{"compound": "monoclinic PbYAgS3", "space_group": "No. 12", "method": "DFT-r2SCAN", "calculated least direct gap [eV]": 1.45, "calculated band gap with spin-orbit coupling [eV]": 1.24}
{"compound": "ZnIn2Te4", "space_group": "I-4", "method": "r²SCAN+rVV10", "calculated least direct gap [eV]": 1.37, "calculated band gap with spin-orbit coupling [eV]": 1.10, "measured": "smallest direct gap = 1.87 eV (reflectivity), band gap = 1.4 eV (indirect, photoconductivity)"}
{"compound": "monoclinic C23H28N2O5", "space_group": "No. 5", "method": "DFT-HSE06", "calculated least direct gap [eV]": 5.09, "calculated band gap with spin-orbit coupling [eV]": 4.81}
{"compound": "hexagonal BiAuO2", "space_group": "No. 194", "method": "DFT-HSE06", "calculated least direct gap [eV]": 2.60, "calculated band gap with spin-orbit coupling [eV]": 0.99, "calculated least direct gap with spin-orbit coupling [eV]": 2.22}
{"compound": "cubic CdCo2Se4", "space_group": "No. 227", "method": "DFT-HSE06", "calculated least direct gap [eV]": 1.73, "calculated band gap with spin-orbit coupling [eV]": 0.86, "calculated least direct gap with spin-orbit coupling [eV]": 1.58}
{"compound": "CaSn2Te3", "space_group": "Immm", "method": "r²SCAN+rVV10", "calculated least direct gap [eV]": 0.76, "calculated band gap with spin-orbit coupling [eV]": 0.59}
{"compound": "tetragonal RbKGa3", "space_group": "No. 139", "method": "DFT-r2SCAN", "calculated least direct gap [eV]": 0.53}
{"compound": "cubic Y2GeSe4", "space_group": "No. 227", "method": "r²SCAN+rVV10", "calculated least direct gap [eV]": 1.32}
{"compound": "Fr3Rb2AtO6", "space_group": "C2/m", "method": "DFT-r2SCAN", "calculated least direct gap [eV]": 1.42, "calculated band gap with spin-orbit coupling [eV]": 1.43, "calculated least direct gap with spin-orbit coupling [eV]": 1.45}
{"compound": "triclinic C7H7N5O2S", "space_group": "No. 2", "method": "r²SCAN+rVV10", "calculated least direct gap [eV]": 3.97}
{"compound": "monoclinic Tl2PbUSe4", "space_group": "No. 10", "method": "DFT-HSE06", "calculated least direct gap [eV]": 1.51}
{"compound": "orthorhombic Cs2HBO2", "space_group": "No. 36", "method": "DFT-HSE06", "calculated least direct gap [eV]": 5.26, "calculated band gap with spin-orbit coupling [eV]": 5.17}
{"compound": "Ba6SnGe2", "space_group": "Immm", "method": "DFT-HSE06", "calculated least direct gap [eV]": 0.48, "calculated band gap with spin-orbit coupling [eV]": 0.47}
{"compound": "orthorhombic Ba6Ti5OS15", "space_group": "No. 20", "method": "DFT-HSE06", "calculated least direct gap [eV]": 1.50, "calculated band gap with spin-orbit coupling [eV]": 1.50}
{"compound": "monoclinic Ca3CuNi2(PO4)4", "space_group": "No. 15", "method": "DFT-HSE06", "calculated least direct gap [eV]": 4.03}
{"compound": "hexagonal Ce3AlVS7", "space_group": "No. 173", "method": "DFT-HSE06", "calculated least direct gap [eV]": 2.53}